Calculations on a Si dangling bond (backed by three Si, a centre of the Pb family) near the interface of Si4O5N2/Si(001) (0.9 Å deep in Si, measured from interface 1) with TASK (remark: one site in one model; shallow levels aren't counted) yield a stable charge with the Fermi level at the VBM of Si of 0.00 e and a stable charge with the Fermi level at the CBM of Si of -1 e. Calculations on a regular Si-Si bond with added H near the interface of SiO2 on Si(001) (model 3) (1.6 Å into the Si from interface 1) with HISS (remark: one site in one model; shallow levels aren't counted; the passivant doesn't stay bonded at the defect; the defect moves or rebonds away from this site) yield a stable charge with the Fermi level at the VBM of Si of 1 e and a stable charge with the Fermi level at the CBM of Si of -1 e. Calculations on V_O near the interfaces of a HfO2/SiO2 bilayer on Si(001) (2.6 Å into the amorphous SiO2 from interface 3, the second interface of SiO2 with HfO2, at a site bonded to 1 Hf + 1 Si) with TASK (remark: one site in one model; shallow levels aren't counted) yield a stable charge with the Fermi level at the VBM of Si of 2 e and a stable charge with the Fermi level at the CBM of Si of 0.00 e. With HISS, we obtain for N-vacancy defect near the interface between Si3N4 and Si(001) (3.7 Å from interface 1 in a-Si3N4, coordinated by 3 Si) (remark: one site in one model; shallow levels aren't counted) a stable charge with the Fermi level at the VBM of Si of 1 e and a stable charge with the Fermi level at the CBM of Si of -1 e.